rev-vdW-DF2 gives Bi_6 on clean Ge(100)-p(2×2) with buckled dimers (lowest-energy isomer identified, without surface reaction) (remark: the same calculation in r2SCAN+rVV10 missed its lab check) a binding energy per atom against free atoms (positive if bound) of 3.09 eV, an energy to split into adsorbed clusters of 4 and 2 atoms of 0.30 eV and an energy to split into adsorbed clusters of 3 and 3 atoms of 1.01 eV.
rev-vdW-DF2 gives a 5-atom Pt cluster on monolayer MoSe2 (lowest form found, unreacted with the surface) (remark: the same calculation in r2SCAN+rVV10 missed its lab check; the program warned about an electronic state) a binding energy per atom against free atoms (positive if bound) of 3.87 eV.
rev-vdW-DF2 predicts that Mn_2/CH3–Si(111) (one CH3 on each top-layer Si atom) (lowest-energy isomer identified, without surface reaction) (remark: the same calculation in r2SCAN+rVV10 missed its lab check; may include a change of the surface itself; an atom lies within the surface; rests on an intact structure that is metastable against reacting with the surface) has a binding energy per atom against free atoms (positive if bound) of 1.55 eV.
rev-vdW-DF2 gives the Sb_n cluster (n = 4) adsorbed on a 1T-phase PtSe2 monolayer (lowest-energy isomer identified, without surface reaction) (remark: the same calculation in r2SCAN+rVV10 missed its lab check) a binding energy per atom against free atoms (positive if bound) of 2.57 eV and an energy to split into adsorbed clusters of 2 and 2 atoms of 2.54 eV.